Crystal, Symmetry, System, Method, Remark, Result
In2TeSe, R3m, "sheet, 1 layer", PBE+D3(BJ), -, mh* (harmonic average over directions) 0.222 m₀
rhombohedral BiLiO3, R-3, -, DFT (PBE), -, mh* (harmonic average over directions) 4.170 m₀; C11 153.9 GPa; C12 70.96 GPa; C13 9.91 GPa; C33 65.67 GPa; C44 0.20 GPa
rhombohedral Ga2InAlS6, R3, -, PW91, -, mh* (harmonic average over directions) 0.651 m₀; mixing enthalpy with respect to R3c InGaS3 and R3c AlGaS3 1.492 meV/atom
monoclinic CdCaCl4, C2/m, -, LDA (VWN), doubtful, mh* (harmonic average over directions) 1.505 m₀
rhombohedral Pt3CaBaO8, R3m, -, DFT-LDA, -, mh* (harmonic average over directions) 2.652 m₀; VRH shear modulus G 37.64 GPa; aggregate Young's modulus Y (VRH) 102.9 GPa; maximum phonon frequency at Γ (simulation cell) 662.8 1/cm; mixing enthalpy with respect to R-3m Ca2Pt3O8 and R-3m Ba2Pt3O8 27.91 meV/atom; Hill-averaged Poisson ratio 0.367
orthorhombic ZnMgF4, Cmmm, -, GLLB-SC, doubtful, mh* (harmonic average over directions) 1.539 m₀
trigonal Ca6As3Br2Cl, P31m, -, DFT (PBE), doubtful, mh* (harmonic average over directions) 1.032 m₀
cubic SnTiPbSrO6, F-43m, -, DFT (PBEsol), doubtful, mh* (harmonic average over directions) 1.228 m₀
GaIn3Se4, -, nanosheet, DFT (PBE), -, mh* (harmonic average over directions) 4.393 m₀
cubic Na4KCs3Se4, P-43m, -, r2SCAN meta-GGA, -, mh* (harmonic average over directions) 1.948 m₀; maximum phonon frequency at Γ (simulation cell) 150.9 1/cm
CsKAgInCl6, F-43m, -, DFT-LDA, doubtful, mh* (harmonic average over directions) 0.557 m₀
monoclinic LiNa3C2O6, Cm, -, DFT (PBEsol), doubtful, mh* (harmonic average over directions) 2.904 m₀
monoclinic AlIn2PAs2, Pm, -, DFT (PBEsol), -, mh* (harmonic average over directions) 0.091 m₀
monoclinic GaInSeTe, Cm, -, optB88-vdW, doubtful: the gap is so narrow that the bands may be inverted, mh* (harmonic average over directions) 0.117 m₀
monoclinic TiZrPbSrO6, Pm, -, DFT (PBE), doubtful, mh* (harmonic average over directions) 1.732 m₀
wurtzite-stannite MnCu2SiS4, -, -, r2SCAN meta-GGA, doubtful, mh* (harmonic average over directions) 0.737 m₀